Computed values

MgRu$_2$Te$_5$ (magnesium ruthenium telluride) [Pca2$_1$]
functional: r²SCAN+rVV10
formation energy: -0.47 eV per atom

K8CaSc6GeS16 [P2/m]
functional: r²SCANh
formation energy: -1.86 eV per atom

Pd20Te7 [R-3]
functional: r2SCAN meta-GGA
bulk modulus: 124 GPa

intermetallic MnGa$_2$Al [P-1]
functional: r2SCAN meta-GGA
formation energy: -0.08 eV per atom

Li3CaCuS3 [R3m]
functional: r2SCAN meta-GGA
bulk modulus: 57 GPa

intermetallic Sc$_2$Mn$_5$ [P1]
functional: r2SCAN meta-GGA
magnetic moment: 0.00 μB per atom

Fr$_2$SbH [Pnma]
functional: r²SCAN+rVV10
density: 5.74 g/cm³
energy above competing phases: -25 meV/atom

Al2V2O7 [C2/c]
functional: HSE06 hybrid DFT
calculated band gap: 2.60 eV

intermetallic Ca$_3$Ti$_3$Cu$_4$ [Imma]
functional: r2SCAN meta-GGA
volume: 21.1 Å³ per atom

Cu2AuGe [P21/m]
functional: r2SCAN meta-GGA
volume: 14.8 Å³ per atom

Co7Pd2B [Cmcm], double counting: fixed, bands: pbesol, kelvin: 600
functional: PBEsol+DMFT at 600 K with a fixed double counting
magnetic ions' share of the states at the poorer edge of the gap by DMFT, taken as 0 if there is no gap or a wide band sets it: 0.00 %
mean lasting moment of the Co atoms by DMFT: 1.07 μB

intermetallic NaTiHg [P-1]
functional: r2SCAN meta-GGA
largest atomic moment: 0.89 μB
magnetisation: 0.00 T
size of the spin polarisation at Fermi level: 1 %
lead of parallel spins over the best other order: -17 meV per magnetic atom